C₄OTi₅ in C2/m, No. 12 was studied in DFT-r2SCAN, where its mean ε2 over 800–2500 nm (interband only, no Drude term) equals 12.
Al₃Os₂ in I4/mmm, No. 139 was studied in DFT-r2SCAN, where its 400–700 nm absorption cross section per volume of a sphere in water in the small-particle limit equals 7.8 μm²/μm³ and its 700–1350 nm absorption cross section per volume of a sphere in water in the small-particle limit equals 11 μm²/μm³.
AuC₃Ti₄ in P6₃/mmc, No. 194 was studied in DFT-r2SCAN, where its V/N equals 12.0 Å3/atom.
TaNiPt2 in Pmmn was studied in DFT-r2SCAN, where its nearest-neighbour bond length d(Ta–Pt) equals 2.67 Å and its nearest-neighbour bond length d(Ta–Ni) equals 2.70 Å.